Simulation summary

Q: What does r2SCAN+rVV10 give for the 121Sb Mössbauer effect in Ca3SbP (P2_1/c, monoclinic)?
A: The isomer shift against InSb (Sb) is 1.48 mm/s, the quadrupole coupling (Sb) is 1.53 mm/s, the field gradient Vzz (Sb) is -3.50 ×10²¹ V/m² and the field gradient's asymmetry (Sb) is 0.56.